Calculations on TbCo2In (space group Pmma) with DFT (r2SCAN) yield a volume per atom of 18.1 Å^3/atom.
Calculations on GaAg2Mg8 (space group Immm) with DFT (r2SCAN) yield a volume per atom of 20.2 Å^3/atom.
Calculations on NaAgCu2F8 (space group I-4) with DFT (r2SCAN) yield a volume per atom of 12.3 Å^3/atom.
Calculations on Sr2IrAuN (space group P4/mmm) with DFT (r2SCAN) yield a volume per atom of 22.1 Å^3/atom.